Calculated properties

Crystal & Symmetry & Functional & E$_{inv}$ (r2SCAN, negative for inverted bands) [eV] \\
\hline
cesium cadmium arsenide (CsCdAs) & P4/nmm, no. 129 & r²SCAN with spin-orbit coupling & 0.65 \\
pilsenite (Bi$_4$Te$_3$) & - & r²SCAN with spin-orbit coupling & -1.18 \\